Simulation summary

gas-phase reaction BMe2(OH) → BMe2 + OH by PBE0-D3(BJ) -> r(B-O), leaving ligand, reactant geometry 1.365 Å, summed Wiberg-Mayer bond order to the departing ligand 1.22, relaxed force constant of the breaking bond 620 N/m, q<sub>Bader</sub>(LG), reactant (LG = leaving group) -0.79 e, vertical electronic dissociation energy (unrelaxed fragments) 630 kJ mol⁻¹
gas-phase reaction BCl(OiPr)2 → BCl(OiPr) + OiPr by PBE0-D3(BJ) -> r(B-O), leaving ligand, reactant geometry 1.349 Å, summed Wiberg-Mayer bond order to the departing ligand 1.13, relaxed force constant of the breaking bond 633 N/m, q<sub>Bader</sub>(LG), reactant (LG = leaving group) -0.78 e, vertical electronic dissociation energy (unrelaxed fragments) 570 kJ mol⁻¹
gas-phase reaction BMe2(OCH2CF3) → BMe2 + OCH2CF3 by PBE0-D3(BJ) -> r(B-O), leaving ligand, reactant geometry 1.371 Å, summed Wiberg-Mayer bond order to the departing ligand 1.16, relaxed force constant of the breaking bond 582 N/m, q<sub>Bader</sub>(LG), reactant (LG = leaving group) -0.81 e, vertical electronic dissociation energy (unrelaxed fragments) 583 kJ mol⁻¹
gas-phase reaction BCl3(OMe2) → BCl3 + Me2O by PBE0-D3(BJ) -> r(B-O), leaving ligand, reactant geometry 1.615 Å, summed Wiberg-Mayer bond order to the departing ligand 0.59, relaxed force constant of the breaking bond 122 N/m, q<sub>Bader</sub>(LG), reactant (LG = leaving group) 0.04 e, vertical electronic dissociation energy (unrelaxed fragments) 165 kJ mol⁻¹
gas-phase reaction BH3(thf) → BH3 + THF, thf: tetrahydrofuran by PBE0-D3(BJ) -> r(B-O), leaving ligand, reactant geometry 1.613 Å, summed Wiberg-Mayer bond order to the departing ligand 0.62, relaxed force constant of the breaking bond 154 N/m, q<sub>Bader</sub>(LG), reactant (LG = leaving group) 0.04 e, vertical electronic dissociation energy (unrelaxed fragments) 158 kJ mol⁻¹
gas-phase reaction BMe(OH)2 → BMe(OH) + OH by PBE0-D3(BJ) -> r(B-O), leaving ligand, reactant geometry 1.373 Å, summed Wiberg-Mayer bond order to the departing ligand 1.12, relaxed force constant of the breaking bond 590 N/m, q<sub>Bader</sub>(LG), reactant (LG = leaving group) -0.81 e, vertical electronic dissociation energy (unrelaxed fragments) 619 kJ mol⁻¹
gas-phase reaction BF2(OH) → BF2 + OH by PBE0-D3(BJ) -> r(B-O), leaving ligand, reactant geometry 1.346 Å, summed Wiberg-Mayer bond order to the departing ligand 1.15, relaxed force constant of the breaking bond 690 N/m, q<sub>Bader</sub>(LG), reactant (LG = leaving group) -0.78 e, vertical electronic dissociation energy (unrelaxed fragments) 631 kJ mol⁻¹
gas-phase reaction B(OiPr)3 → B(OiPr)2 + OiPr by PBE0-D3(BJ) -> r(B-O), leaving ligand, reactant geometry 1.364 Å, summed Wiberg-Mayer bond order to the departing ligand 1.07, relaxed force constant of the breaking bond 602 N/m, q<sub>Bader</sub>(LG), reactant (LG = leaving group) -0.79 e, vertical electronic dissociation energy (unrelaxed fragments) 570 kJ mol⁻¹
the gas-phase reaction B(NMe2)2(OH) → B(NMe2)2 + OH by PBE0-D3(BJ) -> r(B-O), leaving ligand, reactant geometry 1.388 Å, summed Wiberg-Mayer bond order to the departing ligand 1.05, relaxed force constant of the breaking bond 541 N/m, q<sub>Bader</sub>(LG), reactant (LG = leaving group) -0.81 e, vertical electronic dissociation energy (unrelaxed fragments) 592 kJ mol⁻¹
the gas-phase reaction BMe2(acac) → BMe2 + acac, acac: acetylacetonato by PBE0-D3(BJ) -> r(B-O), leaving ligand, reactant geometry 1.551 Å, summed Wiberg-Mayer bond order to the departing ligand 1.39, q<sub>Bader</sub>(LG), reactant (LG = leaving group) -0.79 e, vertical electronic dissociation energy (unrelaxed fragments) 618 kJ mol⁻¹
gas-phase reaction BMe3(thf) → BMe3 + THF, thf: tetrahydrofuran by PBE0-D3(BJ) -> r(B-O), leaving ligand, reactant geometry 1.746 Å, summed Wiberg-Mayer bond order to the departing ligand 0.49, relaxed force constant of the breaking bond 45 N/m, q<sub>Bader</sub>(LG), reactant (LG = leaving group) 0.05 e, vertical electronic dissociation energy (unrelaxed fragments) 92 kJ mol⁻¹